Computed values

Compound; Space group; Case; Method; Remark; Result
Cu2B2S3Se; C2; Hg substituting for Cu, 1 in 8; HSE06; doubtful: it includes the strain energy of another functional's geometry; substitution energy 3.22 eV
HgZn2Se2Te; P3m1; -; MS0; doubtful: the gap is so narrow that the bands may be inverted; electron effective mass 0.03 electron masses
cubic MgAgBi; F-43m; -; HSE06; -; "density of states within about 0.2 eV of the Fermi level 0.170 states/eV per atom; mean Fermi velocity 8.833 10⁵ m/s"
trigonal HfTiSnS6; P3m1; neutral Hf-site vacancy, 36 atoms/cell; optB88-vdW; doubtful: the moment doesn't fit the electron count, so bands are partly filled on this k-mesh; "net spin moment of the cell 0.669 μB; largest spin moment on one atom 0.109 μB"
alpha-tellurium(IV) oxide; P41212; Cu replacing Te, 1-in-16 replacement; r2SCAN; -; "lattice constant a 4.812 Å; lattice constant c 7.648 Å; mean distance from the doped site to its 4 nearest neighbours 1.873 Å; change in volume per atom -2.059 %"
BaYb2NiO5; -; thin film exposing the (100) face, thickness ≈ 7 Å, Mn substituted for the outermost Ni; PBEsol; -; "mean distance to the nearest neighbour 2.110 Å; height between the outermost atoms 6.205 Å; distance from a replaced site to the nearest atom of the rest of the film 1.876 Å"
monoclinic Al2TaNbO8; Cm; neutral Al-site vacancy (site 1 of 2), 36-atom supercell, elemental reference states; MACE-MPA-0 (machine-learned potential); -; formation energy 11.45 eV
monoclinic Pb3Sn2HgTe6; Pm; As replacing Te (next to 5 Pb and 1 Sn), 1-in-12 replacement; r2SCAN+SOC; doubtful: the cells may differ in a second way, such as a distortion that only some of them made, so their differences needn't come from the stated change; density of states within about 0.4 eV of the Fermi level 0.305 states/eV per atom